DFT results

According to SevenNet-0 (machine-learned potential), Ga3PdSc3Ge2 (No. 189) has a cell volume per atom of 17.6 A^3/atom.